DFT results

compound, method, remark, jump rate per path over the step edge to the lower terrace at 25 °C [s⁻¹], jump rate per path over the step edge to the lower terrace at 100 °C [s⁻¹], jump rate per path over the step edge to the lower terrace at 250 °C [s⁻¹], jump rate per path over the step edge to the lower terrace at 400 °C [s⁻¹]
isolated Pt adatom at the A-type step (square microfacet) of Ag(111), transition-state theory on RPBE with r²SCAN+rVV10's prefactor, "the same calculation in r2SCAN+rVV10 missed its lab check on barriers; the adatom is metastable, as it's lower once it enters or rearranges the surface", 0.023, 14, 20000, 1.2e+06